Calculated properties

RhIr₄Mo₅ (#123) by HSE06 hybrid DFT (remark: doubtful: it includes the strain energy of another functional's geometry) -> ΔHf -0.32 eV per atom
BaPdZnSb2 (P4/nmm) by PET-MAD-S 1.6 (machine-learned potential) -> ΔHf -0.78 eV per atom
SnFeRuZr (#215) by HSE06 hybrid DFT -> ΔHf -0.34 eV per atom
Ga₂MgCa (#225) by SG4 (remark: doubtful: it includes the strain energy of another functional's geometry) -> ΔHf -0.33 eV per atom